At the DFT-PBE level, a neutral O interstitial in In3Al2P3As2 [Cm] (30-atom cell) shows a largest shift of a host atom of 0.514 Å.